## CrB-type ZrNi, (001) face, film 8.1 angstroms in thickness
DFT-PBE results
surface energy: 1.86 J/m²

## Zn4SSe3 (R3m), (11-20) face, film 9.8 angstroms in thickness
DFT (r2SCAN) results
remark: doubtful: it includes the strain energy of another functional's geometry
surface energy: 0.44 J/m²

## Co4Pt2Ni (C2/m), (100) face, film 8.5 angstroms in thickness
MACE-MPA-0 (machine-learned potential) results
surface energy: 2.12 J/m²

## FeB (Pnma), (001) face, film 5.9 angstroms in thickness
DFT (LDA) results
surface energy: 3.60 J/m²

## GaAlNP (P3m1), (11-20) surface, 5.2 Å film
DFT (r2SCAN) results
remark: doubtful: it includes the strain energy of another functional's geometry
surface energy: 0.81 J/m²

## Pt2S2SeTe (Cm), (010) face, film 7.5 angstroms in thickness
DFT-PBEsol results
remark: doubtful: it includes the strain energy of another functional's geometry
surface energy: 1.12 J/m²

## Zr2Ni (I4/mcm), (101) face, film 8.0 angstroms in thickness
MACE-MPA-0 (machine-learned potential) results
surface energy: 1.72 J/m²

## Hf3ZrN4 (C2/m), (010) face, film 4.8 angstroms in thickness
DFT (LDA) results
remark: doubtful: it includes the strain energy of another functional's geometry
surface energy: 3.46 J/m²

## TaFeP (Pnma), (001) face, film 3.4 angstroms in thickness
DFT-PBEsol results
remark: doubtful
surface energy: 3.05 J/m²

## Sr2CuO3 (Immm), (010) face, film 3.9 angstroms in thickness
DFT-PBE results
remark: doubtful: it includes the strain energy of another functional's geometry
surface energy: 0.89 J/m²

## TiNbMo2 (Imm2), (010) surface, 4.5 Å film
DFT-PBEsol results
remark: doubtful: it includes the strain energy of another functional's geometry
surface energy: 2.73 J/m²

## NiAl (P2_13), (001) face, film 6.9 angstroms in thickness
PW91 results
surface energy: 1.72 J/m²